Relaxed structures from a DFT study of O at the Σ5 (310)[001] symmetric tilt grain boundary in fcc Au

They can include metastable forms and reference structures, such as a clean host or a free molecule. Learned potentials proposed many of the starting structures, and made any amorphous part.

A slab (Au74O), relaxed in r2SCAN with the first 13 atoms held:
75
Lattice="4.1245 6.5214 0 -4.1245 6.5214 0 0 0 36.54" pbc="T T F"
Au -1.081 7.122 14.094
Au 3.123 7.103 14.099
Au 1.027 2.547 14.554
Au 1.032 8.751 14.861
Au -1.549 4.609 15.233
Au -0.486 11.129 15.25
Au 1.041 4.746 16.232
Au -3.088 6.739 16.375
Au -0.86 2.296 16.656
Au -1.196 8.816 16.657
Au 1.034 7.236 17.334
Au -1.137 5.313 17.918
Au 3.206 5.315 17.925
O 0.073 8.45 6.288
Au -1.201 10.099 6.38
Au 1.044 5.334 6.914
Au -3.152 5.202 7.037
Au -1.153 7.026 7.24
Au 3.163 7.084 7.507
Au 0.935 2.539 8.01
Au 1.307 9.073 7.96
Au -0.969 4.561 8.71
Au -1.111 11.117 8.94
Au -2.987 6.593 9.475
Au 0.965 6.638 9.469
Au -1.021 2.019 10.063
Au -1.012 8.557 10.082
Au 1.051 10.416 10.631
Au 1.01 3.963 10.801
Au -0.968 5.919 11.392
Au 3.035 5.942 11.395
Au -3.106 7.901 11.982
Au 1.038 7.871 12.123
Au -1.058 3.274 12.746
Au -1.001 9.797 12.765
Au -3.092 5.295 13.078
Au 1.022 5.267 13.47
Au 1.035 9.826 18.419
Au 1.036 3.228 18.588
Au -1.048 7.832 19.272
Au 3.114 7.835 19.271
Au -3.089 5.891 19.86
Au 1.032 5.874 19.873
Au -1.045 3.938 20.482
Au -1.012 10.463 20.486
Au 1.037 1.983 21.179
Au 1.03 8.524 21.172
Au 3.092 6.543 21.837
Au -1.026 6.539 21.85
Au 1.022 4.605 22.47
Au 1.046 11.122 22.486
Au -1.026 2.661 23.104
Au -1.032 9.176 23.109
Au -3.085 7.228 23.78
Au 1.027 7.23 23.78
Au 3.097 5.237 24.41
Au -1.03 5.267 24.48
Au 1.015 3.318 25.076
Au 1.052 9.836 25.088
Au 3.094 7.872 25.693
Au -1.029 7.838 25.791
Au -3.087 5.941 26.401
Au 1.027 5.937 26.398
Au -1.032 10.435 27
Au -1.029 4.205 27.155
Au 0.962 2.036 27.587
Au 1.1 8.553 27.593
Au 3.091 6.446 28.27
Au 1.265 4.423 29.138
Au 0.797 10.947 29.134
Au -1.03 8.764 29.481
Au -1.032 2.763 29.603
Au -1.03 5.744 29.758
Au -3.263 7.242 30.049
Au 1.202 7.242 30.057

A slab (Au73O), relaxed in r2SCAN with the first 13 atoms held:
74
Lattice="4.1245 6.5214 0 -4.1245 6.5214 0 0 0 36.54" pbc="T T F"
Au -1.081 7.122 14.094
Au 3.123 7.103 14.099
Au 1.027 2.547 14.554
Au 1.032 8.751 14.861
Au -1.549 4.609 15.233
Au -0.486 11.129 15.25
Au 1.041 4.746 16.232
Au -3.088 6.739 16.375
Au -0.86 2.296 16.656
Au -1.196 8.816 16.657
Au 1.034 7.236 17.334
Au -1.137 5.313 17.918
Au 3.206 5.315 17.925
Au -1.029 9.864 6.513
Au -3.128 5.245 7.004
Au 1.078 5.245 6.982
Au -1.022 7.147 7.408
Au 3.103 7.113 7.492
Au 0.927 2.508 7.979
Au 1.156 9.035 7.96
Au -1.013 4.508 8.661
Au -1.045 11.127 8.946
Au -3.026 6.588 9.478
Au 0.979 6.616 9.466
Au -1.028 2.009 10.057
Au -1.019 8.552 10.117
Au 1.071 10.416 10.669
Au 1.003 3.956 10.757
Au -0.978 5.896 11.365
Au 3.015 5.926 11.405
Au -3.107 7.905 11.98
Au 1.026 7.858 12.122
Au -1.064 3.265 12.744
Au -1.006 9.804 12.767
Au -3.094 5.318 13.092
Au 1.007 5.262 13.465
Au 1.028 9.821 18.434
Au 1.036 3.221 18.586
Au -1.038 7.822 19.279
Au 3.105 7.839 19.274
Au -3.084 5.888 19.869
Au 1.035 5.869 19.865
Au -1.051 3.955 20.477
Au -0.993 10.46 20.494
Au 1.058 1.991 21.15
Au 1.028 8.525 21.188
Au 3.094 6.53 21.821
Au -0.997 6.538 21.884
Au 1.095 4.567 22.441
Au 1.071 11.148 22.524
Au -1.033 2.665 23.073
Au -0.946 9.181 23.171
Au -3.125 7.336 23.677
Au 1.078 7.193 23.794
Au -0.801 5.112 24.445
Au 3.223 5.32 24.477
Au 1.268 3.307 25.159
Au 1.172 9.959 25.166
O -2.142 6.56 25.52
Au 3.188 7.977 25.707
Au -0.74 8.121 25.982
Au 1.286 5.993 26.426
Au -0.648 3.928 27.082
Au -0.806 10.711 27.103
Au -3.313 6.509 27.305
Au 1.327 8.659 27.714
Au -0.547 6.44 28.441
Au 1.254 4.379 29.158
Au -2.465 4.613 29.215
Au 3.438 6.044 29.527
Au -0.745 2.499 29.578
Au -2.555 7.708 29.739
Au -0.565 9.521 29.679
Au 1.224 7.451 30.235

A slab (Au74), relaxed in r2SCAN with the first 13 atoms held:
74
Lattice="4.1245 6.5214 0 -4.1245 6.5214 0 0 0 36.54" pbc="T T F"
Au -1.081 7.122 14.094
Au 3.123 7.103 14.099
Au 1.027 2.547 14.554
Au 1.032 8.751 14.861
Au -1.549 4.609 15.233
Au -0.486 11.129 15.25
Au 1.041 4.746 16.232
Au -3.088 6.739 16.375
Au -0.86 2.296 16.656
Au -1.196 8.816 16.657
Au 1.034 7.236 17.334
Au -1.137 5.313 17.918
Au 3.206 5.315 17.925
Au -1.027 9.878 6.511
Au -3.128 5.261 7.005
Au 1.081 5.261 6.986
Au -1.021 7.162 7.41
Au 3.104 7.129 7.487
Au 0.929 2.522 7.979
Au 1.156 9.048 7.96
Au -1.012 4.52 8.66
Au -1.044 11.138 8.946
Au -3.024 6.599 9.477
Au 0.981 6.629 9.468
Au -1.027 2.02 10.056
Au -1.019 8.564 10.119
Au 1.073 10.426 10.668
Au 1.003 3.965 10.757
Au -0.976 5.905 11.366
Au 3.015 5.935 11.405
Au -3.106 7.911 11.978
Au 1.026 7.866 12.123
Au -1.063 3.27 12.744
Au -1.005 9.809 12.769
Au -3.093 5.323 13.09
Au 1.01 5.264 13.466
Au 1.034 9.824 18.427
Au 1.034 3.229 18.588
Au -1.05 7.833 19.268
Au 3.117 7.836 19.272
Au -3.088 5.885 19.857
Au 1.036 5.875 19.862
Au -1.04 3.936 20.493
Au -1.012 10.458 20.492
Au 1.039 1.982 21.183
Au 1.034 8.522 21.169
Au -1.029 6.537 21.83
Au 3.107 6.543 21.836
Au 1.043 4.605 22.462
Au 1.037 11.119 22.488
Au -1.015 2.663 23.112
Au -1.027 9.184 23.124
Au 1.026 7.208 23.747
Au -3.068 7.219 23.78
Au -1.015 5.25 24.45
Au 3.104 5.265 24.451
Au 1.054 3.278 25.126
Au 1.034 9.828 25.075
Au 3.126 7.912 25.675
Au -1.057 7.892 25.765
Au 1.02 5.899 26.365
Au -3.033 5.98 26.379
Au -0.961 3.919 27.033
Au -1.068 10.473 27.032
Au 0.989 8.556 27.601
Au 3.123 6.602 28.085
Au -0.97 6.457 28.357
Au 1.166 11.075 28.996
Au 0.968 4.3 29.072
Au -1.078 2.561 29.549
Au -0.971 9.099 29.619
Au -3.101 7.358 29.824
Au 1.086 7.156 30.059
Au 3.119 5.312 30.474
